According to r2SCAN+rVV10, a neutral Te monovacancy in As₂GaNaSr₄Te₃ (Cccm, no. 66) has a change in total cell magnetization due to one vacancy of 0.00 μB.
According to r2SCAN+rVV10, a neutral Te monovacancy in InLi₅Te₃ (P-3m1, no. 164) has a change in total cell magnetization due to one vacancy of 0.00 μB.